HSE06 run on Mg₂InCr₃S₈ (R3̄m, no. 166) finished: calculated bandgap energy = 2.69 eV
r²SCAN+rVV10 run on Hg₃PaSe₂F₆ (C2/m, no. 12) finished: 5d-projected electron count per Hg site in the occupied bands = 9.9, occupied Hg 5d band centre relative to the VBM = -6.91 eV, 6d-projected electron count per Pa site in the occupied bands = 1.3, occupied Pa 6d band centre relative to the VBM = -7.06 eV, 5f-projected electron count per Pa site in the occupied bands = 1.3, occupied Pa 5f band centre relative to the VBM = -5.82 eV
r2SCAN run on ScHfCuZn (P4mm) finished: ε2^inter(0.5 eV) = 43, ε2^inter(0.75 eV) = 32, ε2^inter(1 eV) = 19, ε2^inter(1.25 eV) = 21, ε2^inter(1.5 eV) = 20, ε2^inter(2 eV) = 17
r2SCAN run on IrZn₂ (I4/mmm, no. 139) finished: density of states at the Fermi level with spin-orbit coupling = 0.25 per eV per atom, binding energy per atom relative to free atoms (SOC included) = 3.32 eV/atom